First-principles data

Compound & Space group & Case & Theory & Remark & Result \\
\hline
ordered Ba0.5Sr0.5ZnSn & P-3m1, No. 164 & - & PBEsol & without LO-TO splitting & highest optical phonon frequency at Γ 184 cm-1 \\
BS3Y & C2/m, No. 12 & +1.5% equibiaxial strain in (001) & r²SCAN & - & average volume per atom 18.5 A^3/atom \\
zirconium vanadium boride (ZrV2B6) & P6/mmm, No. 191 & in the unit cell of NbV2B6 & r²SCAN & - & mean NN distance 1.900 Å; avg. NN distance at the Zr site (12 neighbors) 2.377 Å \\
Y2NiZn & Fm-3m & - & SOGGA & - & lowest optical-branch frequency at the BZ center (negative for an imaginary mode) 65.20 cm-1 \\
ordered NaInS1.5Te0.5 & C2, No. 5 & - & PBEsol & without LO-TO splitting & highest optical phonon frequency at Γ 321 cm-1 \\
rubidium palladium hydride (Rb2PdH6) & Fm-3m, No. 225 & P = 3 GPa & DD-PBE0 & - & computed minimum direct energy gap 5.747 eV \\
BaRhO6I & P312 & - & r²SCAN+D3(BJ) & - & static dielectric constant ε0 9.5 \\
intermetallic V2Al3 & C2/m, No. 12 & - & HSE06 & - & bulk modulus 141 GPa \\
Br6GeSr & Fm-3m, No. 225 & - & HSE06 & - & effective mass of electrons 0.35 m₀ \\
LaCuO3 & R-3c & -1.5% biaxial strain in the (10-10) plane & HSE06 & doubtful & computed minimum direct energy gap 0.488 eV \\
Ag2BaSe4Si & I-42m, No. 121 & +1% equibiaxial strain in (001) & PBEsol & - & strain-induced change in total energy 1.353 meV per atom; mean in-plane stress σ∥ (positive = tensile) 0.865 GPa \\
Ga7NSb6 & I-4m2, No. 119 & in the unit cell of Ga7NAs6 & r²SCAN & - & lowest optical-branch frequency at the BZ center (negative for an imaginary mode) -36.78 cm-1 \\
intermetallic FePtNi2 & P4/mmm, No. 123 & - & PBEsol & without LO-TO splitting & highest optical phonon frequency at Γ 248 cm-1 \\
barium lanthanum tantalum oxide (Ba2LaTaO6) & R-3, No. 148 & +2.4% equibiaxial strain in (10-10) & PBEsol & - & strain-induced change in total energy 5.278 meV per atom; mean in-plane stress σ∥ (positive = tensile) 3.292 GPa \\
AsInO4 & I-4, No. 82 & - & HSE06 & - & average volume per atom 19.9 A^3/atom \\
molybdenum silicide (MoSi) & P2_13, No. 198 & - & LDA & - & near-Fermi-level density of states (DOS, window half-width ≈ 0.2 eV) 0.662 states/eV per atom \\